DFT results

- gas-phase reaction Mo(MeCp)(CO)(NO) + Si(OH)(NH2)3 → MoH(OSi(NH2)3)(MeCp)(CO)(NO), second reactant: a molecular model of a silanol on nitride; surface modeled: silicon nitride: transition-state theory with Eckart tunneling on ωB97M-V//ωB97X-D3(BJ) (remark: not checked against measurements; overstated, as the saddle lies below the reactants) log10 of the rate constant in cm³ molecule⁻¹ s⁻¹ (100 °C, high-pressure limit) -14.3, log10 of the rate constant in cm³ molecule⁻¹ s⁻¹ (200 °C, high-pressure limit) -14.8, log10 of the rate constant in cm³ molecule⁻¹ s⁻¹ (300 °C, high-pressure limit) -15.1, log10 of the rate constant in cm³ molecule⁻¹ s⁻¹ (400 °C, high-pressure limit) -15.2
- otherwise H-terminated Si(001)-(2×1), reaction SiH2Cl* → SiH* + HCl(g) (elimination from an adsorbed fragment; the group's Cl leaves with one of its own H atoms) at the two atoms of one dimer (Ge-SiH2Cl and Ge-H), 2.36 nm² cell: r²SCAN+rVV10 (remark: not checked against measurements) reaction energy (to the separated products) 2.83 eV, reaction energy (to the adsorbed products, before desorption) 2.59 eV, desorption energy of the gaseous product 0.24 eV
- BaGa₂H₂ (P3̄m1, no. 164), r2SCAN structure: PBEsol + Boltzmann transport with a constant mean free path (remark: the same calculation in r2SCAN missed its lab check; the mean Hall coefficient's sign depends on the scattering that is assumed) ordinary weak-field Hall coefficient at 295 K (negative if electron-like) (field along a) -67.1 ×10⁻¹⁰ m³/C, ordinary weak-field Hall coefficient at 295 K (negative if electron-like) (field along c) 40.8 ×10⁻¹⁰ m³/C, ordinary weak-field Hall coefficient at 295 K (negative if electron-like) (averaged over directions) -31.2 ×10⁻¹⁰ m³/C
- Mn-substituted wurtzite ZnO (8.33% cation-site substitution), stress-free, one quasi-random Zn44Mn4O48 cell: r²SCAN+rVV10 (remark: not checked against measurements) lattice constant a 3.236 Å, lattice constant c 5.211 Å
- clean W(110) single-crystal surface, ordered monolayer of the phosphonic acid C12H24F3O3P (R-PO(OH)2 → RPO3H* + ½ H2, R = 12,12,12-trifluorododecyl), 4.04 molecules per nm², 2 per cell: rev-vdW-DF2 (remark: this kind of calculation missed its lab check; such changes were mostly too negative) change in work function on coating -1.82 eV
- Zr-doped monoclinic HfO₂ (space group P21/c), 75% of cation sites, with the dopants filling adjacent cation planes one after another normal to the b axis of the polar phase, stress-free, Zr24Hf8O64 cell: LDA (remark: not checked against measurements) energy relative to the polar Pca21 phase -41.6 meV per formula unit
- a-HfO₂ (6.7 OH/nm²), reaction OH* + PhPO3H2 → C6H6O3P* + H2O (PhPO3H2 = phenylphosphonic acid), 1.19 nm² cell, gas at 10 Pa: transition-state theory on HSE06-D3(BJ)//r²SCAN+rVV10 (remark: r2SCAN+rVV10 missed its lab check on sticking probabilities; no saddle was found; one patch of a glass that a learned potential made; other bonds change too; with estimated vibrations) log10 of the net rate per site in s⁻¹, ignoring competing reactions (150 °C) 4.3, log10 of the net rate per site in s⁻¹, ignoring competing reactions (250 °C) 4.3, log10 of the net rate per site in s⁻¹, ignoring competing reactions (350 °C) 3.8, log10 of the net rate per site in s⁻¹, ignoring competing reactions (450 °C) 3.5
- surface reaction cyclo[CH₂CHCHCHCHCH](ads) → C₆H₆(ads) + H(ads) on Ir(111): harmonic transition-state theory on optB88-vdW//rev-vdW-DF2 (remark: the same calculation in rev-vdW-DF2 missed its lab check on barriers) log10 of the forward rate constant in s⁻¹ (200 °C) 8.2, log10 of the forward rate constant in s⁻¹ (300 °C) 9.0, log10 of the forward rate constant in s⁻¹ (400 °C) 9.6, log10 of the backward rate constant in s⁻¹ (300 °C, per site at unit coverages) 4.6
- bare β-Ga2O3(010), reaction Ga(Me2amd)2* + H(Me2amd)(g) → Ga(Me2amd)3* + H* (on O) (Me2amd = N,N'-dimethylacetamidinate) at a top Ga atom (originally bonded to 3 O), 1.37 nm² cell: rev-vdW-DF2//r²SCAN+rVV10 (remark: not checked against measurements; a state may be metastable; crowded by its periodic images; the surface is metastable, as it has a lower form) reaction energy of the ligand's uptake -1.27 eV
- Sr-substituted polar orthorhombic HfO₂ with Sr on 6.25% of cation sites and 3.12% of the O sites vacant to compensate it, (111) film at 0% biaxial strain, one quasi-random Hf30Sr2O62 cell: r²SCAN+rVV10 effective coordination number of Sr 6.1, mean bond length of Sr 2.447 Å, effective coordination number of Hf 6.5, mean bond length of Hf 2.124 Å, effective coordination number of O 3.3, mean bond length of O 2.127 Å
- hydrogenated amorphous silicon carbonitride (SiCN:H) with 21% H (modelled as Si46N32C26H28), one Kr atom, at one cell's bottleneck, in a ring of 6 Si, 3 C and 3 N atoms, centred 0.7 Å from the nearest atom of the undisturbed glass, closest contact Kr to H 2.34 Å: PBE0-D3(BJ) on r²SCAN+rVV10 geometries (remark: not checked against measurements; the glass is a bond-switching model; bonds of the glass change) barrier to permeation (highest point of the easiest path through the glass, relative to the free gas) 4.90 eV
- a-InGaZnO (In:Ga:Zn = 1:3:2), In atom (neighbours O at 2.06, 2.09, 2.16 and 2.24 Å; H at 2.25 Å; nearest metal Zn at 3.06 Å; 2.02 Å from the defect) at an O vacancy holding one H (charge 0; as H on metal; the missing O was bonded to 2 In and 1 Ga; nearest metals In at 1.7 Å, In at 2.0 Å, Ga at 2.2 Å, Zn at 3.4 Å and Zn at 3.5 Å): HSE06 on r²SCAN geometries (remark: a learned potential made the glass; this form is never the stable one in HSE06) net s spin on the atom (in its PAW sphere) 0.020 electrons, net p spin on the atom (in its PAW sphere) 0.021 electrons, net d spin on the atom (in its PAW sphere) 0.007 electrons
- the aqueous cleavage of the Ge-N bond of Ge(OH)3-NHGe(OH)3 (a cluster model of the oxidised surface of a nitride of Ge) by water, 3 further explicit waters, in pure water, associative path: LC-ωPBE-D3(BJ)/SMD//B3LYP-D4 (remark: this method missed its lab check) Gibbs energy of the reactant complex relative to the separated reactants (25 °C) 9.0 kJ/mol, Gibbs energy of the first transition state relative to the separated reactants (Ge-O forms, 25 °C) 67.3 kJ/mol, Gibbs energy of the first intermediate relative to the separated reactants (adduct, 25 °C) 55.6 kJ/mol, Gibbs energy of the second transition state relative to the separated reactants (2 H transfers, 25 °C) 56.2 kJ/mol, Gibbs energy of the second intermediate relative to the separated reactants (adduct, 25 °C) 6.3 kJ/mol, Gibbs energy of the third transition state relative to the separated reactants (Ge-N breaks, 25 °C) 23.4 kJ/mol
- dipolar dissociation (DD) channel e⁻ + GeH₃(CF₃) → [CF₃]⁻ + [GeH₃]⁺ + e⁻ (gas phase): ωB97M-V//ωB97X-D3(BJ) (remark: not checked against measurements) thermochemical threshold energy at 0 K 9.37 eV
- zinc-blende SiC, N interstitial (Nᵢ), in its lowest form at each charge: DD-r²SCAN (remark: not checked against measurements) lowest principal value of the elastic dipole (positive if it expands the crystal) (charge 0) 9.1 eV, middle principal value of the elastic dipole (positive if it expands the crystal) (charge 0) 12.5 eV, highest principal value of the elastic dipole (positive if it expands the crystal) (charge 0) 28.8 eV
- gaseous SiEtF3, name: ethyltrifluorosilane: binary-encounter-Bethe (BEB) theory on Hartree-Fock orbitals with an ωB97M-V threshold (remark: not checked against measurements) peak total electron-impact ionization cross section 9.79 Å², electron energy at the peak of the ionization cross section 96 eV
- bare C54-phase TiSi₂(001), Cl atom (bonded to Si; one of 2 alike) of intact adsorbed SiH2Cl2, coverage 0.64 per nm²: r²SCAN ΔSCF on r²SCAN+rVV10 geometries (remark: not checked against measurements; the thin slab distorts; the surface is metastable, as it has a lower form; at best metastable, as a reacted form is lower) core-level Cl 2p3/2 binding-energy shift (relative to Cl bonded to Si in gaseous SiH2Cl2, after adding the adsorbate-free surface's work function) -3.88 eV, initial-state part of the Cl 2p3/2 shift (relative to Cl bonded to Si in gaseous SiH2Cl2, after adding the adsorbate-free surface's work function) -1.40 eV, final-state (screening) part of the Cl 2p3/2 shift (relative to Cl bonded to Si in gaseous SiH2Cl2, after adding the adsorbate-free surface's work function) -2.48 eV
- gas-phase dissociative ionization e⁻ + ZnH(NEtMe) → ZnH + NEtMe⁺ (rearranged) + 2 e⁻: B2GP-PLYP-D3(BJ)//ωB97X-D3(BJ) (remark: not checked against measurements) thermochemical threshold energy at 0 K 8.21 eV
- reaction Al(CH3)2* + CuCl* → Al(CH3)2Cl* + Cu* on Cu(111): harmonic transition-state theory on rev-vdW-DF2 (remark: this method missed its lab check on barriers; the path may rise further; a lower minimum lies just before the saddle; only an estimate, as no saddle converged) log10 of the forward rate constant in s⁻¹ (200 °C, per site at unit coverages) 12.8, log10 of the forward rate constant in s⁻¹ (300 °C, per site at unit coverages) 12.7, log10 of the forward rate constant in s⁻¹ (400 °C, per site at unit coverages) 12.7
- reduced-density amorphous InGaZnO₄ (ρ = 5.53 g cm⁻³), In atom (with a share of the trapped electrons; neighbours O at 2.07, 2.15, 2.25 and 2.50 Å; nearest metal In at 2.86 Å; 2.55 Å from the defect) at interstitial H (charge -1; as a hydroxyl; nearest metals Zn at 2.5 Å, Zn at 2.5 Å, In at 2.6 Å, Ga at 2.7 Å and Ga at 2.9 Å): r2SCAN (remark: such values missed their lab check, which had only other elements; a learned potential made the glass; metals trap two of the electrons, and in HSE06 such forms are almost never as stable as charge +1) quadrupole coupling C_Q of ¹¹⁵In -344 MHz, field-gradient asymmetry η 0.64
- RP-phase Sr₃Zr₂O₇, stress-free, space group Cmc21, the ideal Ruddlesden-Popper cell's axes a ≤ b, single domain at 0 K and fixed strain: r²SCAN+rVV10 with PBEsol's Born charges and ε∞ (remark: not checked against measurements) permittivity between fields of ±1 MV/cm (along b) 30.9, polarization induced by 1 MV/cm (along b, in the stiffer sense) 2.62 μC/cm², energy density stored at 1 MV/cm (along b, in the stiffer sense) 1.31 J/cm³, polarization induced by 1 MV/cm (along b, in the softer sense) 2.68 μC/cm², energy density stored at 1 MV/cm (along b, in the softer sense) 1.33 J/cm³
- Mo₃Si (Pm3̄n, no. 223): PBEsol on rescaled r²SCAN geometries bulk density of states at the Fermi level 0.448 states/(eV atom)
- H₂O on bare tetragonal rutile TiO₂(110), coverage 0.87 per nm², intact: r²SCAN+rVV10 net Bader charge on the adsorbate 0.05 e, vacuum level shift on adsorption -0.47 eV
- SiICH₃* → CH₃* + SiI* on Si-terminated TaSi₂(101̄2): rev-vdW-DF2 (remark: this method missed its lab check; the surface itself rearranges) activation barrier from the adsorbed reactant 0.84 eV
- gas-phase dissociative ionization e⁻ + AlMe2(hfac) → AlMe2⁺ + hfac + 2 e⁻, hfac: hexafluoroacetylacetonato: PBE0-D3(BJ)//ωB97X-D3(BJ) (remark: not checked against measurements) thermochemical threshold energy at 0 K 12.04 eV
- CH₃CH₂CH₂_ads → CH₃CH₂CH_ads + H_ads on aluminum-terminated Al₃Ta(110): RPBE//rev-vdW-DF2 activation barrier from the adsorbed reactant 1.81 eV
- freestanding ZrO₂ membrane with (110) faces and 4 cation layers, derived from the polar oIII polymorph (Pca2_1), polar axis c, bare: r²SCAN+rVV10 (remark: not checked against measurements) mean bond length of O bound to 2 cations (at the surface) 2.00 Å, mean Bader charge of O bound to 2 cations (at the surface) -1.25 e, mean bond length of O bound to 3 cations (at the surface) 2.11 Å, mean Bader charge of O bound to 3 cations (at the surface) -1.32 e
- bare Si-Co-Si-terminated CoSi₂(111) surface, reaction Hf(NMe2)4 → Hf(NMe2)3* + NMe2* (Hf(NMe2)4 = tetrakis(dimethylamido)hafnium), 1.10 nm² cell: rev-vdW-DF2//r²SCAN+rVV10 (remark: r2SCAN+rVV10 missed its lab check on barriers; crowded by its periodic images) activation barrier (from the adsorbed state) 0.56 eV, transition-state energy (relative to the separated reactants) -2.59 eV
- O-for-C substitution in a monoclinic HfO₂(001) stack with TaC(001) electrodes on both sides, 4.4 Å inside the electrode from interface 1, at a site bonded to 6 Ta, 7.5×10¹³ per cm²: r2SCAN (remark: one site in one model) length of the O atom's shortest bond, to Ta 2.31 Å, Bader charge of the O atom -1.45 e
- H-transfer step from adsorbed CH₃N(CH)CH₂ to the Mo(110) surface, CH₃N(CH)CH₂* → CH₃N(CH)CH* + H*: harmonic transition-state theory on RPBE//rev-vdW-DF2 log10 of the forward rate constant in s⁻¹ (200 °C) 8.7, log10 of the forward rate constant in s⁻¹ (300 °C) 9.5, log10 of the forward rate constant in s⁻¹ (400 °C) 10.0, log10 of the backward rate constant in s⁻¹ (300 °C, per site at unit coverages) 5.5
- diamond cubic Si (Fd3̄m, no. 227), C-In pair (C_Si–In_Si), charge -1, atom: Si with 3 Si at 2.33 to 2.35 Å and 1 In at 2.56 Å, 2.6 Å from the defect: r²SCAN ΔSCF (remark: such values missed their lab check; one k-point can split like atoms by about 0.3 eV; the frozen core may make Si's shifts 10 to 20% too large) core-level Si 2p binding-energy shift (relative to the perfect crystal) -0.79 eV, initial-state part of the Si 2p shift (relative to the perfect crystal) -0.72 eV, final-state (screening) part of the Si 2p shift (relative to the perfect crystal) -0.07 eV
- a-InGaZnO (In:Ga:Zn = 1:2:1), O atom (bonded to 1 Ga and 3 Zn; 2.89 Å from the defect) at an O vacancy holding one H (charge +1; as H on metal; the missing O was bonded to 1 In, 1 Ga and 1 Zn; nearest metals Ga at 1.7 Å, Zn at 1.9 Å, In at 2.9 Å, Zn at 3.5 Å and Ga at 3.5 Å): HSE06 on r²SCAN geometries (remark: such values missed their lab check; a learned potential made the glass; includes a lasting rearrangement of the glass) quadrupole coupling C_Q of ¹⁷O 0.96 MHz